Cs2LiPb3I9 in P-3m1, #164
functional: HSE06
calculated smallest direct gap: 2.013 eV

orthorhombic ZnGeN2 in Pna2_1, #33, (001) plane strained biaxially by +1%
functional: PBE0@PBE
calculated smallest direct gap: 3.551 eV
experiment: unstrained ZnGeN2 (Pna21): band gap 3.3 eV (approximate value)

layered α-LiAlO2, (0001) plane strained biaxially by +0.5%
functional: GLLB-SC
calculated smallest direct gap: 10.13 eV

ZnGePAs in I2_12_12_1, #24, under uniaxial strain of -1% in the [010] direction
functional: PBE+D3(BJ)
calculated smallest direct gap: 0.571 eV